First-principles data

orthorhombic VCr3Fe5 (space group Imm2, #44); DFT-PBEsol; formation enthalpy 0.0 eV per atom
Sb2STe2 (space group P2/m); r²SCAN+D3(BJ) (remark: doubtful: the gap is so narrow that the bands may be inverted); hole effective mass (harmonic mean over directions) 0.173 mₑ
rhombohedral YBiO3 (space group R-3, #148), (0001) slab, 9.8 Å film; WC; electron affinity 3.9 eV
MoSi2-type Ti2Pd, cadmium-for-titanium substitution (CdTi), 1 in 18; DFT (r2SCAN); DOS within ~0.4 eV of E_F 0.785 states/eV per atom
rhombohedral Ga3AlN2P2 (space group R3m, #160); DFT (r2SCAN); cell length a 3.519 Å; c lattice constant 34.84 Å; calculated density 4.348 g/cm³; average nearest-neighbor distance 2.049 Å; shortest interatomic distance 1.884 Å
BaSbSe2F (space group P21/c), Na substituting for Ba, 1 in 8; r²SCAN+D3(BJ); cell length a 14.33 Å; unit-cell edge length b 6.200 Å; c lattice constant 6.134 Å; average distance from the dopant site to its 4 nearest neighbors 2.403 Å; relative change in volume per atom -1.452 %
tetragonal AlBN2 (space group P-4m2, #115), neutral nitrogen-site vacancy (VN) (next to 4 Al), 32-atom cell, from the pure elements; DFT (r2SCAN); E_form 5.5 eV
hexagonal La2CrAl3 (space group P6_3/mmc, #194), molybdenum-for-chromium substitution (MoCr), 1 in 6; DFT-PBEsol; substitution energy -0.3 eV